Calculated properties

Q: What does r2SCAN on r2SCAN+rVV10 geometries give for intact adsorbed Ru(EtCp)2 on clean monoclinic HfO2(-111) surface (adsorbate coverage of 0.76 per nm²)?
A: The change in vacuum level on adsorption (after minus before) is -0.74 eV.

Task: estimate the r2SCAN on r2SCAN+rVV10 geometries result for intact adsorbed BCl3 on silanol-terminated α-quartz SiO2(0001) slab (geminal SiOH: 9.7 nm⁻²) (adsorbate coverage of 0.70 per nm²).
Answer: change in vacuum level on adsorption (after minus before) 0.60 eV

Q: What does r2SCAN on r2SCAN+rVV10 geometries give for the adsorbed product of the step Si-H* + HfBr4 → Si-HfBr3* + HBr on silicon (100) surface in the 2×1 reconstruction with one hydrogen atom bonded to each dimer atom (adsorbate coverage of 0.85 per nm²) (remark: the product may have lower forms)?
A: The change in vacuum level on adsorption (after minus before) is 0.07 eV.

Q: What does r2SCAN on r2SCAN+rVV10 geometries give for the adsorbed product of the step O-H* + Mo(NtBu)2(NMe2)2 → O-Mo(NtBu)2(NMe2)* + HNMe2 on hydroxylated α-Al2O3(0001), with 15.3 bridging OH per nm² (coverage 0.73 per nm²) (remark: the product may have lower forms)?
A: The change in vacuum level on adsorption (after minus before) is -0.21 eV.

Task: estimate the r2SCAN on r2SCAN+rVV10 geometries result for reacted MeSO3H (split into CH3O3S (with no bond to the surface) and H (on N)) on β-Si3N4(0001) slab terminated by 6.0 NH2 and 6.0 NH per square nanometer of surface (adsorbate coverage of 0.67 per nm²) (remark: other products may be lower).
Answer: change in vacuum level on adsorption (after minus before) 0.51 eV

Task: estimate the r2SCAN on r2SCAN+rVV10 geometries result for intact adsorbed trisilylamine on bare a-InGaZnO4 (adsorbate coverage of 0.86 per nm²) (remark: one small patch, and a learned potential made the glass; at best metastable, as a reacted form is lower).
Answer: change in vacuum level on adsorption (after minus before) -0.47 eV